Computed values

Crystal & Case & Functional & Remark & min. Si-H bond distance [Å] & Maximum Si–H bond length [Å] & Interatomic distance between bonded Si and N atoms [Å] & z coordinate relative to the highest non-hydrogen atom of the slab without adsorbate [Å] \\
\hline
hydroxylated wurtzite ZnO(0001) surface with 5.6 OH per nm² in bridge sites & Si atom (in H8NSi3; bonded to 4 H and N) of reacted trisilylamine (split into H8NSi3 (on O and Zn) and H (on Zn)), coverage 0.92 per nm² & r²SCAN+rVV10 & the slab has an unscreened polarization field; other products may be lower & 1.49 & 1.65 & 1.82 & 1.4 \\